DFT (PBEsol) predicts that the Sb_Si defect (site 2 of 6) in SnSi₃ (No. 160) (1/24 substitution) has a lattice parameter along the a axis of 4.079 Å, a c lattice constant of 39.50 Å, an average distance from the dopant site to its 4 nearest neighbors of 2.681 Å and a change in cell volume per atom of 1.723 %.